DFT results

cubic ordered Ga0.75Al0.25N [P-43m], -0.5% uniaxial strain along [111] by SevenNet-0+D3(BJ) (machine-learned potential) => atomic volume 11 Å3/atom
PdNiGe2 [P21/m], +1% biaxial strain in the (001) plane by GGA-PBEsol => first-shell Ni bond distance (max.) 2.913 angstrom, out-of-plane strain normal to (001) -1.212 %
cubic InN by r²SCAN => bulk modulus 139 GPa [expt.: InN (wurtzite, P63mc): bulk modulus 126 GPa]
trigonal K2BaMgP2O8 [P-3m1], -1.5% biaxial strain in the (0001) plane by r²SCAN => lattice parameter a 5.344 angstrom, unit-cell edge length c 7.266 angstrom, calculated density 3.972 g cm⁻³, mean nearest-neighbour distance 1.827 angstrom, shortest Mg–neighbor distance in the first coordination shell 2.084 angstrom, first-shell Mg bond distance (max.) 2.084 angstrom
monoclinic ZnSiO3 [Cm] by GGA-PBEsol => shortest Si–neighbor distance in the first coordination shell 1.615 angstrom, first-shell Si bond distance (max.) 1.867 angstrom
cubic NbCoSn [F-43m], +0.75% biaxial strain in the (001) plane by GGA-PBEsol => lowest optical-branch frequency at the BZ center (negative for an imaginary mode) 205.2 cm^-1
rhombohedral ordered Cd0.8Zn0.2Te [R3m] by mBJ => CBM effective mass 0.15 m_e
Ru5Ir3Ag2 [Cmmm] by RPBE => calculated band gap Eg 0.0 eV